Computed values

We ran HSE06 (partly with r²SCAN force constants) + T-matrix and Boltzmann transport on iron replacing carbon (Fe_C) in 4H-SiC (4H polytype, quasi-cubic (k) C site, charge +2, 2 unpaired electrons, Fe relaxed off the site, no free-carrier scattering, 1e20 defects/cm³, 300 K, relaxation-time approximation) (remark: the same calculation in r2SCAN missed its lab check on dopants that give free carriers; the defect's scattering is probably a little low; leaves out scattering by the defect's spin or reorientation; may not be converged in the phonon mesh; from a small supercell, whose images affect the defect strongly) and found that its phonon frequency at 50% cumulative lattice thermal conductivity is 2.3 THz and its phonon mean free path ℓ at which the normalised accumulated κ is 50% is 2400 nm.

We ran r²SCAN + T-matrix and Boltzmann transport on Ag on Al's site in wurtzite AlN (space group P63mc) (charge -2, no free-carrier scattering, 1e20 defects/cm³, 300 K, relaxation-time approximation) (remark: this method missed its lab check on dopants that give free carriers; the defect's scattering is probably a little low) and found that its phonon frequency at 50% cumulative lattice thermal conductivity is 5.6 THz and its phonon mean free path ℓ at which the normalised accumulated κ is 50% is 86 nm.

We ran PBEsol (partly with r²SCAN force constants) + T-matrix and Boltzmann transport on phosphorus replacing oxygen (P_O) in monoclinic Ga2O3 (threefold (two tetrahedral Ga neighbors) O site, charge -1, P relaxed off the site, no free-carrier scattering, 1e20 defects/cm³, 300 K, relaxation-time approximation) (remark: the same calculation in r2SCAN missed its lab check on dopants that give free carriers; the defect's scattering is probably a little low) and found that its phonon frequency at 50% cumulative lattice thermal conductivity is 2.0 THz and its phonon mean free path ℓ at which the normalised accumulated κ is 50% is 71 nm.

We ran PBEsol (partly with r²SCAN force constants) + T-matrix and Boltzmann transport on La on Ga's site in ZnInGaO4 (space group R3m) (ordered model, neutral, 1e20 defects/cm³, 300 K, relaxation-time approximation) (remark: the same calculation in r2SCAN missed its lab check; the real, disordered material conducts heat much less well) and found that its phonon frequency at 50% cumulative lattice thermal conductivity is 1.3 THz and its phonon mean free path ℓ at which the normalised accumulated κ is 50% is 250 nm.

When N on O's site in alpha-Al2O3 (space group R-3c) (neutral, 1 unpaired electron, 1e20 defects/cm³, 300 K, relaxation-time approximation) is calculated with r²SCAN + T-matrix and Boltzmann transport (remark: this method missed its lab check; leaves out scattering by the defect's spin or reorientation), the phonon frequency at 50% cumulative lattice thermal conductivity is 5.0 THz and the phonon mean free path ℓ at which the normalised accumulated κ is 50% is 54 nm.

When an interstitial hydrogen atom (H_i) in cubic diamond (C) (charge -1, no free-carrier scattering, 1e20 defects/cm³, 300 K, relaxation-time approximation) is calculated with PBEsol (partly with r²SCAN force constants) + T-matrix and Boltzmann transport (remark: the same calculation in r2SCAN missed its lab check on dopants that give free carriers; from a small supercell, whose images affect the defect strongly), the phonon frequency at 50% cumulative lattice thermal conductivity is 8.0 THz and the phonon mean free path ℓ at which the normalised accumulated κ is 50% is 880 nm.